crystal  symmetry  theory  energy of mixing from HfH2Se2 and HfH2S2 in the C2/m structure [meV/atom]
HfH2SeS  C2/m  r2SCAN+D3(BJ)  0.783